Crystal & System & Method & Remark & Thermodynamically stable charge state across the entire band gap of Si [e] \\
\hline
•Si(Si)_3 with added OH near the interface between Al₂O₃ and Si(001) & 0.6 Å deep in Si, interface 2, bottom Si(001)/Al₂O₃ interface & r2SCAN meta-GGA & one site in one model; shallow levels aren't counted; a lower structure may be missing; its depth differs with its charge & 0.00 \\
O vacancy near the interface of ZrO₂/SiO₂ on Si(001) & within amorphous SiO₂, 0.4 Å from interface 3 (second SiO₂/ZrO₂ boundary), site bound to 1 Si + 2 Zr & r2SCAN meta-GGA & one site in one model; shallow levels aren't counted & 0.00 \\
interstitial O in the HfO₂/Si(001) interface region & 0.7 Å into the Si from interface 1, the upper (001) face of Si against HfO2, bonded to 2 Hf + 1 Si at charge 0, bonded to 3 Hf at charge -2 & HSE06 hybrid DFT & one site in one model; shallow levels aren't counted; the defect moves or rebonds away from this site & 0.00 \\
N_2O≡P in place of N_2O≡Si• near the interface of Si₂N₂O on Si(001) & at a depth of 3.5 Å in amorphous Si₂N₂O from interface 1 & HSE06 hybrid DFT & one site in one model; shallow levels aren't counted & 0.00 \\
regular Si atom (as a self-trapping site) near the interface of SiO2 on Si(001) (model 3) & at a depth of 3.4 Å in amorphous SiO₂ from interface 2, 4-fold coordinated by O & TASK & one site in one model; shallow levels aren't counted & 0.00 \\
an O vacancy with added 2 H near the interface of HfO2/SiO2 on Si(001) & 0.1 Å into the amorphous SiO2 from interface 1, the upper (001) face of Si against SiO2 & HSE06 hybrid DFT & one site in one model; shallow levels aren't counted & 0.00 \\
Si₄O₅N₂/Si(001) interface & Si dangling bond (backed by three Si, a model of the Pb1 centre) with added CH3 near the interface, 1.1 Å deep in Si, measured from interface 2 & r2SCAN meta-GGA & one site in one model; shallow levels aren't counted; a lower structure may be missing; its depth differs with its charge & 0.00 \\